Within r2SCAN, NdSmO₂Cl₂ in #99 is found to have a mean atoms-in-molecules (AIM) basin volume for Nd of 16.9 Å^3, a mean atoms-in-molecules (AIM) basin volume for Sm of 16.1 Å^3, a mean atoms-in-molecules (AIM) basin volume for O of 12.5 Å^3 and a mean atoms-in-molecules (AIM) basin volume for Cl of 25.6 Å^3.
C8H6F3NO in P-1 was studied in r2SCAN+rVV10 shifted to the HSE06 gap, where its direct optical absorption onset E_onset at 1 μm⁻¹ equals 4.50 eV, its calculated excess of the optical onset over the energy gap equals 0.04 eV, its direct optical absorption onset E_onset at 10 μm⁻¹ equals 4.56 eV, its direct absorption coefficient at 589 nm equals 0.00 per μm and its ideal solar conversion efficiency of a 0.5 micron thick PV cell without phonon-assisted absorption equals 0.0 %.
tavorite LiMg(SO₄)F was studied in r2SCAN, where its band gap pressure coefficient equals 80.4 meV/GPa, its calculated derivative of the band gap with respect to ln V equals -4.86 eV, its calculated dE_g^dir/d ln V equals -5.21 eV and its bulk modulus B equals 60.5 GPa.
Within r2SCAN+rVV10, Li(NH₃)B₃H₈ in #9 is found to have an E_form of -0.27 eV per atom.
Within r2SCAN, TlAgPbF₆ in #102 is found to have a mean atoms-in-molecules (AIM) basin volume for Tl of 15.7 Å^3, a mean atoms-in-molecules (AIM) basin volume for Ag of 20.9 Å^3, a mean atoms-in-molecules (AIM) basin volume for Pb of 22.6 Å^3 and a mean atoms-in-molecules (AIM) basin volume for F of 16.8 Å^3.
Rb2RuCl5F in I4mm was studied in HSE06, where its calculated band gap equals 2.05 eV.
Eu(HF₂)₂ in #70 was studied in r2SCAN shifted to the HSE06 gap, where its direct optical absorption onset E_onset at 1 μm⁻¹ equals 4.83 eV, its calculated excess of the optical onset over the energy gap equals 1.66 eV, its direct optical absorption onset E_onset at 10 μm⁻¹ equals 4.91 eV, its direct absorption coefficient at 589 nm equals 0.00 per μm and its ideal solar conversion efficiency of a 0.5 micron thick PV cell without phonon-assisted absorption equals 0.1 %.
TlYbS₂ in #166 was studied in r2SCAN, where its magnetic moment equals 0.00 μ_B/atom.